MnFeTi2O6 (manganese iron titanium oxide) (P1)
functional: r2SCAN+U
energy above the ground-state hull: 0.0 meV atom⁻¹
ρ: 4.66 g cm⁻³

Sr-In-Ga compound Sr3In3Ga8 (Immm)
functional: DFT (r2SCAN)
Re(ε) at 633 nm: -6.7
imaginary permittivity ε″ at 633 nm: 25

Na2ZnU2(C2O4)6·4H2O (P-1)
functional: r2SCAN+U
net magnetization: 0.00 μ_B/atom

Ti-Os-Be compound Ti5Os4Be (P4/mmm)
functional: DFT (r2SCAN)
mean Bader basin volume V_Bader of Ti: 9.2 Å^3
mean Bader basin volume V_Bader of Os: 21.3 Å^3
mean Bader basin volume V_Bader of Be: 11.6 Å^3

KNaIn2Br8 (I-4m2)
functional: r2SCAN + spin-orbit coupling
VB spin splitting: 0.00 meV
conduction-band spin splitting: 0.00 meV

Sr-Mg-Pt-Al compound Sr2MgPt2Al (Ibam)
functional: DFT (r2SCAN)
volume per atom: 24.0 Å³/atom

La3RuI3 (P21/m)
functional: r2SCAN+rVV10
electronic DOS at the Fermi energy: 0.15 per eV per atom

KBe4P3 (P4/mmm)
functional: DFT (r2SCAN)
electron effective mass: 0.42 m0